First-principles data

At the GLLB-SC level, cubic strontium titanium oxide in No. 221 (-1.2% [111] uniaxial strain) shows a calculated band gap of 3.98 eV. Measurements on unstrained SrTiO3 (Pm-3m) find a band gap of 3.2 eV (bulk).